| Crystal | Case | Functional | Remark | Result |
|---|---|---|---|---|
| zinc-blende SiC | vanadium interstitial, at the global minimum of its migration energy profile | DFT-HSE06 | a rival form or path lies close; not checked against measurements | relaxation volume of the defect with charge +2, electron chemical potential at the VBM 13.9 Å3; ΔV_rel (q = +2, E_F = E_C) 13.1 Å3 |
| GaN | B on the Ga site adjacent to In on the Ga site, global-minimum configuration found for each charge state | DD-r²SCAN | not checked against measurements | defect relaxation volume for q = 0 -5.9 Å3; biaxial strain coefficient of the formation energy, (001) plane, tensile strain positive, charge state q = 0 110 meV/%; strain derivative of the defect formation energy for uniaxial stress along [100] (tensile strain positive), charge state 0, minimum over defect orientations 26 meV/%; dE_f/dε for uniaxial stress ∥ [100] (ε > 0 in tension, q = 0, max. over orientations) 44 meV/% |